First-principles data

LaPtGa2Al(1 0 0) slab in No. 44, 8.5 Å film | r²SCAN (remark: doubtful) | N(E) within ~0.2 eV of EF: 0.577 states/eV per atom
MoCoGa in No. 107 | r²SCAN | N(E) within ~0.2 eV of EF: 0.558 states/eV per atom | Fermi velocity averaged over the Fermi surface: 3.846 10⁵ m/s | degree of spin polarisation around EF: 3.55 % | maximum site-projected spin moment: 0.935 μ_B
Hf4ZrFe5 in P4/mmm, (110) surface, 8.8 Å film | GGA-PBEsol | N(E) within ~0.2 eV of EF: 0.981 states/eV per atom | degree of spin polarisation around EF: -43.98 % | maximum site-projected spin moment: 0.998 μ_B
Zr2Co3Al(10-10) slab in No. 194, 8.7 Å film | r²SCAN | N(E) within ~0.2 eV of EF: 1.008 states/eV per atom
MgPd2As, (001)-oriented film, about 8 Å thick (on the ordered crystal's own axes), with Cd for the outermost Mg | r²SCAN | N(E) within ~0.2 eV of EF: 0.446 states/eV per atom
MnIr3 in Pm-3m, (111) surface, 8.7 Å film | GGA-PBEsol | N(E) within ~0.2 eV of EF: 1.141 states/eV per atom | degree of spin polarisation around EF: 13.39 % | maximum site-projected spin moment: 3.141 μ_B
FeCoPt(1 1 0) slab in No. 107, 3.8 Å film | HSEsol (remark: doubtful: the cells may be in different spin or electronic states, so their differences needn't come from the stated change) | N(E) within ~0.2 eV of EF: 0.347 states/eV per atom | degree of spin polarisation around EF: -18.50 % | maximum site-projected spin moment: 3.593 μ_B
In5Sn(10-10) slab in No. 155, 9.9 Å film | DFT-LDA (remark: doubtful) | N(E) within ~0.2 eV of EF: 0.404 states/eV per atom